First-principles data

r²SCAN predicts that Ni8Ga2P (Immm) has an imaginary part of the interband dielectric function at 0.5 eV of 85, an imaginary part of the interband dielectric function at 0.75 eV of 53, an imaginary part of the interband dielectric function at 1 eV of 46, an imaginary part of the interband dielectric function at 1.25 eV of 37, an imaginary part of the interband dielectric function at 1.5 eV of 26 and an imaginary part of the interband dielectric function at 2 eV of 16. r²SCAN+U+rVV10 gives RbNiCrCl6 (P312) a Ni local moment of -1.67 Bohr magnetons, a Cr local moment of 2.74 Bohr magnetons and a Cl local moment of -0.06 Bohr magnetons. r²SCAN gives Ta2FeB2 (P4/mbm) a shortest B–B bond length of 1.80 Å, a shortest Fe–B bond length of 2.39 Å and a shortest Ta–B bond length of 2.39 Å. r²SCAN gives NaMnSeS (Pmmn) a computed Eg (direct) of 0.43 eV. r²SCAN+U gives CaMg14TiO16 (Pmmm) an electron effective mass along b of 0.36 mₑ, a conduction-band effective mass along a of 0.37 mₑ and an electron effective mass along [001] of 0.38 mₑ. r²SCAN gives Sc4RuPt3 (I4/mmm) a per-atom electron population of the occupied Sc(3d) states of 1.8, a band center ε_3d − EF of occupied Sc states of -2.92 eV, a per-atom electron population of the occupied Ru(4d) states of 7.6, a band center ε_4d − EF of occupied Ru states of -2.20 eV, a per-atom electron population of the occupied Pt(5d) states of 9.0 and a band center ε_5d − EF of occupied Pt states of -3.97 eV. r²SCAN+U predicts that RbFePaO4 (Imma) has a shortest Pa–O bond length of 2.04 Å, a shortest Fe–O bond length of 2.06 Å and a shortest Rb–O bond length of 2.60 Å. r²SCAN gives Ti4GeN2 (Cmcm) a ρ × λ (worst axis) of 35.8 ×10⁻¹⁶ Ω m². r²SCAN predicts that TaWZn4 (F-43m) has a density of electronic states at εF of 0.33 per eV per atom. r²SCAN gives Lu3Cu4Si4 (Immm) an avg. Im ε_inter for λ from 800 to 2500 nm of 20. r²SCAN predicts that Ni8GeSi7 (P-1) has a computed band gap of 0.00 eV. r²SCAN+rVV10 predicts that Rb2KBP2 (C2/c) has a conduction-band effective mass of 0.64 mₑ.